{"compound": "Y4Sn3", "space_group": "I-43d", "system": "neutral Sn-on-Y antisite (SnY), 28-atom host supercell, Y-rich regime", "method": "PET-OMat-S (machine-learned potential)", "formation energy [eV]": 3.5}
{"compound": "BaMg2S3", "space_group": "Immm", "system": "neutral S-on-Mg antisite (SMg), relative to the pure elements, supercell of 30 atoms", "method": "DFT (r2SCAN)", "formation energy [eV]": 4.8}
{"compound": "(1 1 0) CaZn3Ge2 surface", "space_group": "C2/m", "system": "slab thickness = 7.8 Å", "method": "hybrid DFT (HSE06)", "calculated band gap [eV]": 0.0}
{"compound": "(0 1 0) bismuth orthotantalate surface", "space_group": "Cm", "system": "slab thickness = 3.9 Å", "method": "WC", "ionization potential [eV]": 6.5}
{"compound": "(11-20) Ba2AuP surface", "space_group": "R-3m", "system": "slab thickness = 9.3 Å", "method": "DFT-PBEsol", "calculated band gap [eV]": 0.6}
{"compound": "orthorhombic potassium metaniobate", "system": "Si replacing O (SiO) (6-fold site), 1/18 substitution", "method": "AM05", "calculated widest gap near the Fermi level [eV]": 0.828, "calculated gap between filled and empty levels [eV]": 0.360}
{"compound": "ordered Hg0.4Zn0.6Te", "space_group": "R3m", "method": "PET-OMAD-S (machine-learned potential)", "shear modulus (Hill average) [GPa]": 16.56, "Young's modulus (Hill average) [GPa]": 44.28, "elastic constant C11 [GPa]": 69.86, "elastic constant C12 [GPa]": 32.69, "elastic constant C13 [GPa]": 30.61, "elastic constant C33 [GPa]": 79.24}
{"compound": "Ti2AlN", "space_group": "P63/mmc", "system": "Si substituting for Al, 25% Si", "method": "DFT (r2SCAN)", "lattice constant a [Å]": 2.975, "lattice constant c [Å]": 13.42, "mean distance from the doped site to its 12 nearest neighbours [Å]": 2.815, "change in volume per atom [%]": -1.575}
{"compound": "Bi2Se2Te", "space_group": "R3m", "method": "TASK", "hole mass (harmonic mean over directions) [m_e]": 0.329}
{"compound": "(1 1 0) MgIr2In surface", "space_group": "Fm-3m", "system": "slab thickness = 11.1 Å", "method": "DFT (r2SCAN)", "remark": "doubtful", "density of states within about 0.2 eV of the Fermi level [states/eV per atom]": 0.415}
{"compound": "HgZn4SSe4", "space_group": "R3m", "system": "P replacing Se (PSe) (site 1 of 4), 1/12 substitution", "method": "hybrid DFT (HSE06)", "remark": "doubtful: it includes the strain energy of another functional's geometry", "substitution energy [eV]": 2.3}
{"compound": "HfNbAg", "space_group": "P4/nmm", "method": "PET-OMat-S (machine-learned potential)", "bulk modulus [GPa]": 124}
{"compound": "Ti3In", "space_group": "P4/mmm", "method": "hybrid DFT (HSE06)", "calculated band gap [eV]": 0.0}
{"compound": "(0 0 1) gadolinium orthovanadate surface", "space_group": "I4_1/a", "system": "slab thickness = 8.5 Å", "method": "BEEF-vdW", "calculated band gap [eV]": 2.7}
{"compound": "MnFeSi2", "space_group": "P2_1", "method": "PBEsol+DMFT", "calculated band gap [eV]": 0.0}
{"compound": "Ir4CuAl5", "space_group": "P4/mmm", "system": "Fe replacing Cu (FeCu), 1/4 substitution", "method": "DFT-PBEsol", "remark": "doubtful", "substitution energy [eV]": -0.4}
{"compound": "Rb2Li2ZnCdSe4", "space_group": "C222", "method": "SCAN+rVV10", "volume [Å³/atom]": 25}
{"compound": "BaSc2O4", "space_group": "I4_1/amd", "system": "Cl replacing O (ClO), 1/16 substitution", "method": "DFT-PBEsol", "remark": "doubtful: the moment doesn't fit the electron count, so bands are partly filled on this k-mesh", "calculated widest gap near the Fermi level [eV]": 3.037, "calculated gap between filled and empty levels [eV]": 0.000}
{"compound": "(1 0 0) plutonium oxide chloride surface", "space_group": "P4/nmm", "system": "slab thickness = 7.9 Å", "method": "hybrid DFT (HSE06)", "remark": "doubtful: it includes the strain energy of another functional's geometry", "surface energy [J/m2]": 0.5}
{"compound": "V11Ru", "space_group": "C2/m", "system": "Fe replacing vanadium (Fe_{V}) (site 3 of 5), 1/22 substitution", "method": "MACE-MPA-0 (machine-learned potential)", "substitution energy [eV]": -0.3}
{"compound": "(0 1 0) Cs2TlAs surface", "space_group": "P2_1/m", "system": "slab thickness = 9.9 Å", "method": "hybrid DFT (HSE06)", "surface energy [J/m2]": 0.2}
{"compound": "MgPdF4", "system": "(010) slab, ~13 Å slab cut parallel to {110} of the tetragonal parent structure, with Cl occupying the outermost F sites", "method": "hybrid DFT (HSE06)", "density of states within about 0.2 eV of the Fermi level [states/eV per atom]": 0.248}
{"compound": "monoclinic zinc tungsten oxide", "system": "Fe replacing Zn (FeZn), 1/4 substitution", "method": "DFT (r2SCAN)", "net spin moment of the cell [μB]": 4, "largest spin moment on one atom [μB]": 3.546}
{"compound": "(1 0 0) Lu2Ni2In surface", "space_group": "P4/mbm", "system": "slab thickness = 3.6 Å", "method": "HISS+SOC", "calculated band gap [eV]": 0.0}
{"compound": "KBiSTe", "space_group": "R3m", "system": "neutral Te vacancy (VTe), relative to the pure elements, supercell of 28 atoms", "method": "PET-OMat-S (machine-learned potential)", "formation energy [eV]": 1.6}
{"compound": "CrPd5P", "space_group": "P4/mmm", "system": "neutral Cr vacancy (VCr), cell size N_atoms = 28", "method": "DFT (r2SCAN)", "density of states within about 0.4 eV of the Fermi level [states/eV per atom]": 0.595, "spin polarisation near the Fermi level [%]": 48.61, "net spin moment of the cell [μB]": 10.21, "largest spin moment on one atom [μB]": 3.519}
{"compound": "CsPdCl3", "space_group": "Ibam", "system": "Au substituting for Pd, 1 in 8", "method": "DFT (r2SCAN)", "net spin moment of the cell [μB]": 1, "largest spin moment on one atom [μB]": 0.443}
{"compound": "Ta2MoSi2", "space_group": "P4/mbm", "method": "DFT (r2SCAN)", "density of states within about 0.2 eV of the Fermi level [states/eV per atom]": 0.524}
{"compound": "Au7Cu2", "space_group": "P-62m", "system": "neutral Cu vacancy (VCu), cell size N_atoms = 27", "method": "DFT (r2SCAN)", "remark": "doubtful", "density of states within about 0.4 eV of the Fermi level [states/eV per atom]": 0.307}
{"compound": "Hf3Zr4CN6", "space_group": "P1", "system": "neutral Hf vacancy (site 1 of 3), 28-atom cell, from the pure elements", "method": "DFT (r2SCAN)", "formation energy [eV]": 2.3}
{"compound": "La8Zn", "space_group": "I4/mmm", "method": "hybrid DFT (HSE06)", "remark": "doubtful: it includes the strain energy of another functional's geometry", "formation energy [eV/atom]": 0.0}
{"compound": "(11-20) CsScCdBr6 surface", "space_group": "P312", "system": "slab thickness = 14.0 Å", "method": "PET-MAD-S 1.6 (machine-learned potential)", "surface energy [J/m2]": 0.2}